Crystal, Case, Functional, Remark, Bader partial charge on the reacting W atom in the transition-state structure [e], Bader partial charge on the reacting C atom in the transition-state structure [e], Bader partial charge on the reacting H atom in the transition-state structure [e]
bare W(110) surface, "reaction HfCp(NMe2)3 → C11H22HfN3* + H* (by C-H scission; HfCp(NMe2)3 = (cyclopentadienyl)tris(dimethylamido)hafnium), 1.13 nm² supercell", r2SCAN+rVV10, crowded by its periodic images, 0.17, 0.15, -0.14